Computed values

the reaction CH3CH2OH* → CH3CHOH* + H* on Ru(0001) precovered with 1.9 (EtCp) per nm², 1.59 nm² cell | r²SCAN+rVV10//rev-vdW-DF2 (remark: the same calculation in rev-vdW-DF2 missed its lab check on clean surfaces' barriers) | activation barrier from the adsorbed reactant 1.01 eV | reverse activation barrier from the separately adsorbed products 1.26 eV | energy of the transition state relative to the gas-phase reactant 0.17 eV
MoO(OH)F$_{2}$* dissociation to MoO$_{2}$F$_{2}$* + H* at the (110) surface of molybdenum | rev-vdW-DF2 (remark: this method missed its lab check) | activation barrier from the adsorbed reactant 0.75 eV
reaction Rh(acac)(cod)* → Rh(CH3C(O)CHC(CH2)O)(cod)* + H* on Rh(111) precovered with 10.2 H per nm², 1.57 nm² cell, acac: acetylacetonate, cod: 1,5-cyclooctadiene | RPBE//rev-vdW-DF2 (remark: the reactant is unbound in this method, so this means little) | activation barrier from the adsorbed reactant 0.68 eV